DFT results

formula; space group; method; shear modulus μ [GPa]; Young modulus [GPa]
Ti2VMn2C2; I4/mmm; r2SCAN; 126; 292
monoclinic Ca5Nb3O12; #14; r2SCAN; 70; 177
hexagonal Pt2InSb; #187; r2SCAN+rVV10; 46.6; 126
orthorhombic MnGe2; #47; r2SCAN; 48; 120